DFT results

- ordered Cd0.5Hg0.5Te in #152, neutral tellurium vacancy (VTe), 36-atom cell, chemical potentials of the pure elements: mBEEF (remark: doubtful: it includes the strain energy of another functional's geometry) formation energy 0.98 eV
- TiCuSb in #139, neutral titanium vacancy (VTi), 30-atom cell, chemical potentials of the pure elements: r²SCAN formation energy 0.45 eV
- HfPdSi in #62, neutral palladium self-interstitial (Pd_i), 24-atom cell, chemical potentials of the pure elements: optB88-vdW (remark: doubtful: it includes the strain energy of another functional's geometry) formation energy 4.60 eV
- Ca2Ag4ZnGa3 in #115, neutral silver vacancy (VAg) (site 3 of 3), 30-atom cell, chemical potentials of the pure elements: r²SCAN formation energy 0.55 eV
- CaZrIr2 in #123, neutral calcium-on-zirconium antisite (CaZr), 32-atom cell, chemical potentials of the pure elements: HSE (remark: doubtful: it includes the strain energy of another functional's geometry) formation energy 2.65 eV
- ordered GaP0.25As0.5Sb0.25 in #38, neutral arsenic vacancy (VAs), 32-atom cell, chemical potentials of the pure elements: r2SCAN+D3(BJ) formation energy 2.84 eV
- SnGe5Se5Te in #156, neutral tin vacancy (VSn), 48-atom cell, chemical potentials of the pure elements: r²SCAN (remark: doubtful: it includes the strain energy of another functional's geometry) formation energy -0.01 eV
- Sc3In2AlN6 in #6, neutral nitrogen vacancy (VN) (site 2 of 6), 48-atom cell, chemical potentials of the pure elements: WC (remark: doubtful: it includes the strain energy of another functional's geometry) formation energy 3.42 eV